{"compound": "low-density amorphous InGaZnO4 (4.75 g/cm³)", "system": "O atom (bonded to 3 In and 1 Zn at 2.02 to 2.16 Å), defect-free quenched configuration #6", "method": "r2SCAN with semicore states", "remark": "such values missed their lab check; a learned potential made the glass; the sign means little, as η is near 1", "¹⁷O quadrupole coupling constant (C_Q) [MHz]": 1.72}